When the reaction [C6H5N]H* + Hf(NMe2)4 → [C6H5N]Hf(NMe2)3* + HNMe2 (Hf(NMe2)4 = tetrakis(dimethylamido)hafnium) at a full inhibitor layer of aniline (bound by aniline + OH* → C6H6N* + H2O; 4.6 per nm²), less one molecule per cell, on hydroxylated m-HfO2(-111) (2.3 terminal OH/nm², 2.3 bridging OH/nm²) (1.31 nm² supercell) is calculated with r2SCAN+rVV10 (remark: not checked against measurements; from a constrained structure, not a true saddle), the transition-state energy (relative to the separated reactants) is 3.14 eV and the activation barrier (from the adsorbed state) is 3.89 eV.